Simulation summary

Compound  Symmetry  Case  Theory  Result
Rh4AgLi  Pmmm  +2.4% shear strain between [010] and [001]  r2SCAN  average DOS within approximately ±0.2 eV of the Fermi level 1.105 states/eV per atom; E_strain 2.305 meV atom⁻¹; shear stress τ 2.196 GPa
CsAu2RhCl6  R-3  at 6 GPa  HSE06  mean atomic volume 23.8 Å^3/atom